Calculated properties

AsCaIMg [Pmm2, No. 25], +3% (001) biaxial strain, out-of-plane dimension fixed | PET-OMat-S+D3(BJ) (machine-learned potential) | lowest zone-centre optic mode frequency (negative when imaginary) 47.08 cm⁻¹
HfZrO4 [P-4m2], +1% biaxial strain in the (001) plane | DFT (PBEsol) | lowest zone-centre optic mode frequency (negative when imaginary) 72.49 cm⁻¹ | mean electronic dielectric constant ε_∞ 5.378
YAgO2 [P63/mmc] | DFT (PBE) | lowest zone-centre optic mode frequency (negative when imaginary) 30.83 cm⁻¹ | mean electronic dielectric constant ε_∞ 4.915 | long-wavelength refractive index n_∞ averaged over polarisation directions 2.217 | birefringence Δn (n_e − n_o) -0.050
ordered Cd0.25Hg0.75S0.75Te0.25 [P3m1, No. 156] | DFT (PBEsol) | lowest zone-centre optic mode frequency (negative when imaginary) 15.09 cm⁻¹
calcium zirconate [P4mm, No. 99], at the lattice parameters of PbZrO3 | DFT (PBEsol) | lowest zone-centre optic mode frequency (negative when imaginary) 47.63 cm⁻¹
La2MnO6V [R-3, No. 148] | PET-OMat-S (machine-learned potential) | lowest zone-centre optic mode frequency (negative when imaginary) 42.79 cm⁻¹
wurtzite indium antimonide [P6_3mc, No. 186], +2% equibiaxial strain in (0001) | PET-OMAD-S (machine-learned potential) | lowest zone-centre optic mode frequency (negative when imaginary) 31.39 cm⁻¹
ordered Ta0.5Nb0.5As [Imm2, No. 44], +1% equibiaxial strain in (001) | r2SCAN meta-GGA | lowest zone-centre optic mode frequency (negative when imaginary) 129.7 cm⁻¹
GaNaSe2 [I4/mcm, No. 140] | r2SCAN meta-GGA | lowest zone-centre optic mode frequency (negative when imaginary) 63.95 cm⁻¹
ordered LaTa0.5Nb0.5O4 [C2, No. 5] | MACE-MPA-0 (machine-learned potential) | lowest zone-centre optic mode frequency (negative when imaginary) 76.92 cm⁻¹
Hf2MoN4Nb [P3m1, No. 156] | PET-OMat-S (machine-learned potential) | lowest zone-centre optic mode frequency (negative when imaginary) 79.71 cm⁻¹
AlInN3Y [C2/m, No. 12] | PET-OMAD-S (machine-learned potential) | lowest zone-centre optic mode frequency (negative when imaginary) -244.6 cm⁻¹